According to evGW@r2SCAN, trigonal KNaZnCdSbAs in P3m1 has an absorption edge at α = 10 μm⁻¹ of 1.771 eV, a R(589 nm) of 29.70 %, a refractive index at a wavelength of 589 nm of 3.280, an Im(ñ) at 589 nm of 0.587, a refractive index at a wavelength of 193 nm of 1.200 and an Im(ñ) at 193 nm of 1.462. According to rev-vdW-DF2, orthorhombic HgBrI in Cmc21 (at p = 4 GPa) has an absorption edge at α = 10 μm⁻¹ of 1.922 eV, a R(589 nm) of 37.95 %, a refractive index at a wavelength of 589 nm of 3.924, an Im(ñ) at 589 nm of 1.025, a refractive index at a wavelength of 193 nm of 1.990 and an Im(ñ) at 193 nm of 1.208. At the r2SCAN level, monoclinic La2Si2O7 in C2/m (at p = 10 GPa) shows an absorption edge at α = 10 μm⁻¹ of 6.252 eV, a R(589 nm) of 8.825 %, a refractive index at a wavelength of 589 nm of 1.845, an Im(ñ) at 589 nm of 0.000, a refractive index at a wavelength of 193 nm of 2.443 and an Im(ñ) at 193 nm of 0.300. As measured, La2Si2O7 (phase not stated) at ambient pressure has a refractive index of 1.762 (at 589 nm, greatest principal value). According to TASK, monoclinic In3Ga4AlSb8 in Pm has an absorption edge at α = 10 μm⁻¹ of 2.083 eV, a R(589 nm) of 34.54 %, a refractive index at a wavelength of 589 nm of 3.784, an Im(ñ) at 589 nm of 0.485, a refractive index at a wavelength of 193 nm of 1.195 and an Im(ñ) at 193 nm of 2.452. At the r2SCAN+rVV10 level, beta-SnS in Cmcm (uniaxial strain ε = +1.6% along [010]) shows an absorption edge at α = 10 μm⁻¹ of 1.521 eV, a R(589 nm) of 48.33 %, a refractive index at a wavelength of 589 nm of 5.031, an Im(ñ) at 589 nm of 1.605, a refractive index at a wavelength of 193 nm of 1.269 and an Im(ñ) at 193 nm of 2.091. In the lab, unstrained SnS (orthorhombic) shows a refractive index of 3.6 (single crystal, infrared, extrapolated to zero wavelength, excluding lattice and free-carrier parts, infrared reflection). According to HSE06, monoclinic Sn2SSeTe2 in P2 has an absorption edge at α = 10 μm⁻¹ of 1.475 eV, a R(589 nm) of 55.02 %, a refractive index at a wavelength of 589 nm of 4.713, an Im(ñ) at 589 nm of 3.045, a refractive index at a wavelength of 193 nm of 1.375 and an Im(ñ) at 193 nm of 2.118. According to HSEsol+SOC, cubic CaTiPb2O6 in F-43m (at the lattice parameters of CaZrPb2O6) has an absorption edge at α = 10 μm⁻¹ of 3.748 eV, a R(589 nm) of 17.60 %, a refractive index at a wavelength of 589 nm of 2.446, an Im(ñ) at 589 nm of 0.000, a refractive index at a wavelength of 193 nm of 2.223 and an Im(ñ) at 193 nm of 1.534. At the MS-PBEl level, trigonal Pb2Cd3SnS6 in P3m1 shows an absorption edge at α = 10 μm⁻¹ of 1.546 eV, a R(589 nm) of 41.73 %, a refractive index at a wavelength of 589 nm of 4.339, an Im(ñ) at 589 nm of 1.131, a refractive index at a wavelength of 193 nm of 1.124 and an Im(ñ) at 193 nm of 1.671. According to r2SCAN, Cs2H2SSe in P-1 has an absorption edge at α = 10 μm⁻¹ of 4.184 eV, a R(589 nm) of 8.106 %, a refractive index at a wavelength of 589 nm of 1.796, an Im(ñ) at 589 nm of 0.000, a refractive index at a wavelength of 193 nm of 1.831 and an Im(ñ) at 193 nm of 0.537. At the DD-r2SCANH level, Kr in Fm-3m shows an absorption edge at α = 10 μm⁻¹ of 12.34 eV, a R(589 nm) of 2.327 %, a refractive index at a wavelength of 589 nm of 1.360, an Im(ñ) at 589 nm of 0.000, a refractive index at a wavelength of 193 nm of 1.403 and an Im(ñ) at 193 nm of 0.000. When Kr (solid, Fm-3m) is measured, the refractive index is 1.367 (at 589 nm, 67 K). According to mBJ, monoclinic Mg3Nb2O8 in C2/m (uniaxial strain ε = -3% along [100]) has an absorption edge at α = 10 μm⁻¹ of 5.333 eV, a R(589 nm) of 9.732 %, a refractive index at a wavelength of 589 nm of 1.907, an Im(ñ) at 589 nm of 0.000, a refractive index at a wavelength of 193 nm of 2.158 and an Im(ñ) at 193 nm of 0.997. According to B3PW91, orthorhombic Ca4TeSF4 in Cmmm has an absorption edge at α = 10 μm⁻¹ of 4.424 eV, a R(589 nm) of 11.80 %, a refractive index at a wavelength of 589 nm of 2.046, an Im(ñ) at 589 nm of 0.000, a refractive index at a wavelength of 193 nm of 2.743 and an Im(ñ) at 193 nm of 1.338. At the PBEsol level, YbZnSbF in P4/nmm shows an absorption edge at α = 10 μm⁻¹ of 2.217 eV, a R(589 nm) of 40.12 %, a refractive index at a wavelength of 589 nm of 4.436, an Im(ñ) at 589 nm of 0.287, a refractive index at a wavelength of 193 nm of 0.658 and an Im(ñ) at 193 nm of 1.832. At the DD-RSH-CAM level, monoclinic Y2ZnSnO6 in C2/m (at p = 7.5 GPa) shows an absorption edge at α = 10 μm⁻¹ of 7.584 eV, a R(589 nm) of 9.389 %, a refractive index at a wavelength of 589 nm of 1.884, an Im(ñ) at 589 nm of 0.000, a refractive index at a wavelength of 193 nm of 2.177 and an Im(ñ) at 193 nm of 0.003. According to r2SCAN, YbFCl in P4/nmm (at 3 GPa) has an absorption edge at α = 10 μm⁻¹ of 7.990 eV, a R(589 nm) of 8.365 %, a refractive index at a wavelength of 589 nm of 1.814, an Im(ñ) at 589 nm of 0.000, a refractive index at a wavelength of 193 nm of 2.082 and an Im(ñ) at 193 nm of 0.000. According to r2SCAN, monoclinic Bi2S3 in P21/m (at the lattice parameters of Bi2Se3) has an absorption edge at α = 10 μm⁻¹ of 2.259 eV, a R(589 nm) of 36.22 %, a refractive index at a wavelength of 589 nm of 3.997, an Im(ñ) at 589 nm of 0.310, a refractive index at a wavelength of 193 nm of 0.999 and an Im(ñ) at 193 nm of 1.527.